Simulation summary

* CdO(111) surface (space group Pm-3n), 3.6 Å slab: PBEsol valence band maximum below the vacuum level 6.03 eV
* WMoSTe3 (space group P3m1), neutral W vacancy (VW) (next to 3 S and 3 Te), 48-atom supercell, referenced to the pure elements: HSE06 (remark: doubtful: it includes the strain energy of another functional's geometry) energy of formation 3.54 eV
* PbB2ZrO6 (space group R-3), neutral B interstitial, 30-atom cell: r2SCAN net μ_spin per cell 1 μB, max. atomic spin moment ms 0.092 μB
* Zr2TiRuN4 (space group P21/m): HSEsol DOS near EF (about ±0.4 eV) 0.184 states/eV per atom